When a stack of α-In2Se3 (fourfold side up), α-In2Se3 (fourfold side down) and α-In2Se3 (fourfold side down) (bottom to top) in AcBbA BcCaB CaAbC stacking (sites lettered from the bottom, anions in capitals) is calculated with optB86b-vdW (remark: not checked against measurements; rough, as the gap is nearly or fully closed), the absolute VBM position (referenced to the vacuum above) is -6.441 eV and the E_CBM w.r.t. the vacuum above the top surface is -6.518 eV.